Simulation summary

Compound & Symmetry & Theory & ⟨V$_{Bader}$⟩(Fe) [Å^3] & ⟨V$_{Bader}$⟩(Ga) [Å^3] & ⟨V$_{Bader}$⟩(N) [Å^3] \\
\hline
Fe$_3$GaN & R$\bar{3}$m & r²SCAN & 10.8 & 14.8 & 8.4 \\